Calculated properties

| Compound | Symmetry | Theory | Remark | Result |
|---|---|---|---|---|
| Fr2TlBr3 | C2/m | r2SCAN+rVV10 | - | calculated electronic band gap 3.86 eV |
| MoNiPt6 | No. 123 | r²SCAN | - | magnitude of CQ(Ni) 50.9 MHz; highest Ni NQR frequency 25.4 MHz |
| Cs2RbVOF5 | No. 107 | r2SCAN+U shifted to the HSE06 gap | - | ordinary-ray index of refraction at a wavelength of 589 nm 1.53; nc(589 nm) 1.66 |
| PtGa2I4Br4 | C2/m | r2SCAN+rVV10 | - | magnitude of CQ(I) 1031 MHz; highest I NQR frequency 299 MHz |
| CaLa2CBi | P4/mmm | r2SCAN+rVV10 | - | mean Bader atomic volume of calcium 15.1 Å³; mean Bader atomic volume of lanthanum 25.1 Å³; mean Bader atomic volume of carbon 20.1 Å³; mean Bader atomic volume of bismuth 50.8 Å³ |
| Sc2CrRu3 | No. 194 | r²SCAN | - | Vzz at the Sc nucleus 0.11 ×10²¹ V/m²; η of the EFG at Sc 0.00; magnitude of CQ(Sc) 0.581 MHz; highest Sc NQR frequency 0.124 MHz; Vzz at the Cr nucleus -3.17 ×10²¹ V/m²; η of the EFG at Cr 0.00 |
| C12H12ClCuN4O4S4 | No. 2 | r2SCAN+rVV10 | - | atomic volume 11.7 A^3/atom |
| RbAgCu2Cl4 | No. 23 | r2SCAN+rVV10 shifted to the HSE06 gap | - | long-wavelength index of refraction 1.82; high-frequency dielectric constant 3.30; refractive index n (λ = 589 nm) 1.86; optical birefringence (λ → ∞) 0.038; birefringence at a wavelength of 589 nm 0.040; Abbe value 28 |
| Li2(OH)I | No. 62 | HSE | - | calculated minimum direct band gap 5.49 eV; calculated band gap in the presence of spin-orbit coupling 5.18 eV; calculated minimum direct band gap with spin-orbit coupling 5.18 eV |
| Sc2S3 | R-3m | r2SCAN+rVV10 | elastically unstable | 11 component of the elastic stiffness tensor in Voigt notation 119 GPa; 12 component of the elastic stiffness tensor in Voigt notation 29.9 GPa; 13 component of the elastic stiffness tensor in Voigt notation 7.7 GPa; 33 component of the elastic stiffness tensor in Voigt notation 34.4 GPa; 44 component of the elastic stiffness tensor in Voigt notation -5.7 GPa; 14 component of the elastic stiffness tensor in Voigt notation -0.1 GPa |
| LaCoB | No. 129 | r2SCAN+rVV10 | - | log-log slope of magnetic moment versus volume -3.14; hydrostatic bulk modulus 59.0 GPa |
| La6Ru3Te | No. 11 | r²SCAN | - | atomic volume 30.0 A^3/atom |
| CsNiNp2S4 | No. 63 | r²SCAN | - | electronic density of states N(EF) with SO coupling 0.36 per eV per atom |
| Li3LuSb2 | P-3m1 | r²SCAN | - | avg. Bader charge (Li) 0.86 e; avg. Bader charge (Lu) 1.71 e; avg. Bader charge (Sb) -2.14 e |
| YPt2O4 | No. 88 | r²SCAN | - | minimum platinum–oxygen bond distance d_min 2.01 Å; minimum yttrium–oxygen bond distance d_min 2.31 Å |
| Heusler Rh2MnSn | - | r²SCAN | - | ΔEf -0.60 eV per atom |